{"compound": "LiTlPaTe₃", "space_group": "#11", "method": "HSE06", "calculated Eg [eV]": 1.9}